Simulation summary

[r2SCAN+rVV10] short-circuited Zr(0001)/wurtzite Al₀.₇₅Y₀.₂₅N(0001)/Zr(0001) capacitor, 8 cation planes thick, ordered alloy with zigzag chains of the rarer cation, hcp Zr strained to fit the film, single domain, at the interface that the polarization points away from (remark: not checked against measurements; an interface reacted): areal density of contacts from the film's N to the electrode's Zr = 48.3 per nm², shortest length of contacts from the film's N to the electrode's Zr = 2.21 Å, mean length of contacts from the film's N to the electrode's Zr = 2.32 Å, areal density of contacts from the film's Al to the electrode's Zr = 24.2 per nm², shortest length of contacts from the film's Al to the electrode's Zr = 2.83 Å, mean length of contacts from the film's Al to the electrode's Zr = 2.91 Å